{"compound": "BaAg2Ga2", "space_group": "I4/mmm", "method": "HSE", "calculated band gap [eV]": 0.00}
{"compound": "B1 VC", "method": "r²SCAN", "lattice constant a [Å]": 4.144, "density [g/cm³]": 5.875, "mean distance to the nearest neighbour [Å]": 2.072, "mean distance from V to its 6 nearest neighbours [Å]": 2.072, "lab value": "a = 4.18 Å (NaCl type), density = 5.77 g/cm³ (specific gravity)"}
{"compound": "YInSe3", "space_group": "P3m1", "method": "PBEsol on HSE06 bands + SOC", "electron mobility at 300 K (mean over directions) [cm²/(V s)]": 278.0, "electron mobility at 300 K (in the basal plane) [cm²/(V s)]": 285.1, "electron mobility at 300 K (along c) [cm²/(V s)]": 264.0, "hole mobility at 300 K (mean over directions) [cm²/(V s)]": 26.36, "hole mobility at 300 K (in the basal plane) [cm²/(V s)]": 35.17, "hole mobility at 300 K (along c) [cm²/(V s)]": 8.719}
{"compound": "Mg4Se3Te", "space_group": "Cm", "method": "DD-PBE0", "calculated band gap [eV]": 3.39}
{"compound": "Si5C3Ge2", "space_group": "Imm2, no. 44", "method": "GGA-PBEsol", "density of states within about 0.4 eV of the Fermi level [states/eV per atom]": 0.169}
{"compound": "GeSi2", "space_group": "Imma, no. 74", "system": "-1% uniaxial deformation along [010]", "method": "revTPSS", "energy relative to the unstrained cell [meV/atom]": 1.005, "uniaxial stress, positive in tension [GPa]": -1.516}
{"compound": "GaB3N2P2", "space_group": "Imm2, no. 44", "method": "PBEsol on HSE06 bands + SOC", "electron mobility at 300 K (mean over directions) [cm²/(V s)]": 31.23}
{"compound": "Li3BiSe4", "space_group": "Cmmm", "method": "HSEsol", "remark": "without LO-TO splitting", "highest zone-center phonon [cm⁻¹]": 323}
{"compound": "BeHg2ZnTe4", "space_group": "R3m", "method": "MACE-MPA-0 (machine-learned potential)", "volume [Å³ per atom]": 31.3}
{"compound": "Cd7Se3Te4", "space_group": "R3m", "method": "PET-MAD-S 1.6 (machine-learned potential)", "elastic constant C44 [GPa]": 10.95, "Poisson's ratio (Hill average)": 0.355, "longitudinal speed of sound in a polycrystal [km/s]": 3.230, "transverse speed of sound in a polycrystal [km/s]": 1.531, "elastic Debye temperature [K]": 160.8}
{"compound": "CsSbBr6", "space_group": "R-3", "method": "PET-OMat-S (machine-learned potential)", "formation energy [eV per atom]": -0.95}
{"compound": "Nb2MoCo", "space_group": "P4/mmm, no. 123", "system": "+1.2% uniaxial deformation along [001]", "method": "GGA-PBEsol", "density of states within about 0.2 eV of the Fermi level [states/eV per atom]": 0.917, "mean Fermi velocity [10⁵ m/s]": 2.832, "spin polarisation near the Fermi level [%]": 12.07, "largest spin moment on one atom [μB]": 0.731, "energy relative to the unstrained cell [meV/atom]": 1.785, "uniaxial stress, positive in tension [GPa]": 3.091}